Simulation summary

* ScFe4P2 (P42/mnm): OFR2 magnetic moment 0.46 μB/atom
* orthorhombic Sn2IrEu (Cmcm), (001) surface plane, 7.5 Å thick layer: DFT-PBEsol magnetic moment 1.73 μB/atom
* zircon-type VTmO4, (110) surface plane, 5.0 Å thick layer: DFT-PBEsol magnetic moment 0.33 μB/atom
* scheelite-type CrErO4: DFT (r2SCAN) magnetic moment 0.67 μB/atom